{"formula": "methyl-terminated amorphous SiO2 with residual OH (2.8 Si-CH3 and 1.4 OH per nm²), a model of SiOCH", "case": "pinacolborane adsorbed, 10 Pa gas pressure, 1.45 nm² cell", "xc": "transition-state theory on r2SCAN+rVV10", "remark": "not checked against measurements; one patch of a glass that a learned potential made; the slab may have a lower form", "log10 of the equilibrium fractional coverage by the intact molecule, ignoring reactions (250 °C)": -6.7}
{"formula": "adsorbed Cu monomer on a pseudomorphic Pt double layer on Ru(0001)", "xc": "PBEsol", "remark": "not checked against measurements; the added element's arrangement is assumed", "hopping diffusion barrier in the easiest direction [eV]": 0.162}
{"formula": "surface-fluorinated monoclinic ZrO2(-111) (F coverage: 18.0 atoms/nm²)", "case": "reaction Zr(THF)* + 4 F* → Zr vacancy + ZrF4(THF)(g) at a top Zr atom (originally bonded to already come out onto the surface, 6.4 Å from its site, and has 6 F), 1.33 nm² cell of a rebuilt version of the surface", "xc": "rev-vdW-DF2//r2SCAN+rVV10", "remark": "not checked against measurements; includes a rearrangement of the surface; the surface has many rebuilt forms, and lower ones may exist; the surface is metastable, as it has a lower form", "desorption energy of the etch product [eV]": 2.48}
{"formula": "Ti", "sg": "P6_3/mmc", "case": "tensile loading in the [0001] direction, uniaxial stress state", "xc": "r²SCAN", "remark": "in r2SCAN the structure is unstable, or nearly so, even before it's strained", "volume change (at 1% tensile strain) [%]": 0.4, "volume change (at 2.5% tensile strain) [%]": 1.2, "volume change (at 5% tensile strain) [%]": 2.4, "volume change (at 7.5% tensile strain) [%]": 3.6, "volume change (at 10% tensile strain) [%]": 4.7, "volume change (at 12.5% tensile strain) [%]": 5.6}